DFT results

A lithium atom occupying an aluminum lattice site next to a sulfur atom occupying a nitrogen lattice site (Li_{Al}–S_{N}) in wurtzite AlN (in the q = -1 charge state) was studied in r2SCAN (remark: such values missed their lab check, which had only other elements), where its average initial-state Al 2p core-level shift (CLS, binding-energy scale) from pristine bulk for 2 atoms in the shell 2.8 Å from the defect center, lower in value of the shell's 2 environments equals -0.21 eV, its initial-state chemical shift of the aluminum 2p binding energy, referenced to the perfect lattice, for the atom with the higher value of 2 distinct kinds lying 2.8 Å from the centre of the defect equals -0.14 eV, its Al 2p initial-state CLS (binding-energy scale, perfect-crystal reference) of one atom at a distance of 2.9 Å from the defect centre equals -0.54 eV, its mean initial-state Al 2p binding energy shift of 2 atoms at 3.1 Å from the defect centre, relative to the pristine crystal equals -0.76 eV, its mean initial-state Al 2p binding energy shift of 2 atoms at 3.5 Å from the defect centre, relative to the pristine crystal equals -0.78 eV and its mean initial-state Al 2p binding energy shift of 2 atoms at 3.7 Å from the defect centre, relative to the pristine crystal equals -0.86 eV.
Si on Al's site next to Zn on Al's site in alpha-Al2O3 (space group R-3c) (charge 0) was studied in r2SCAN (remark: such values missed their lab check, which had only other elements), where its mean initial-state Al 2p binding energy shift of 2 atoms at 2.8 Å from the defect centre, relative to the pristine crystal equals 0.01 eV and its mean initial-state Al 2p binding energy shift of 3 atoms at 3.0 Å from the defect centre, relative to the pristine crystal equals -0.03 eV.